Computed values

| Crystal | System | Method | Result |
|---|---|---|---|
| B20 ruthenium monosilicide | Fe(i) center | DFT-r2SCAN | nearest-neighbour Fe–Si distance, charge state +2 2.05 angstrom; nearest-neighbour Fe–Si distance, charge state +1 2.05 angstrom; nearest-neighbour Fe–Si distance, charge state -1 2.06 angstrom; nearest-neighbour Fe–Si distance, charge state -2 2.06 angstrom |
| 3C-silicon carbide | Fe(i) center | DFT-r2SCAN | nearest-neighbour Fe–Si distance, charge state +2 2.08 angstrom; nearest-neighbour Fe–Si distance, charge state +1 2.07 angstrom; nearest-neighbour Fe–C distance, charge state 0 1.85 angstrom |